{"compound": "clean Mo(100) surface after addition of 7.6 S/nm²", "system": "recoil ejection of MoS from the surface, kick along the outward normal to the group MoS as a whole with ligands that it shared with its neighbours, which has 9 Mo-Mo, 3 Mo-S and 4 S-Mo bonds to the surface and whose Mo lies 1.25 Å below the highest atom, 0.79 nm² cell at 0 K, one trajectory after a recoil of 10.25 eV", "method": "r2SCAN molecular dynamics", "kinetic energy of MoS along the surface normal at t = 145.3 fs [eV]": 1.40, "kinetic energy of MoS along the surface normal at t = 181.69 fs [eV]": 1.05, "kinetic energy of MoS along the surface normal at t = 223.14 fs [eV]": 0.88}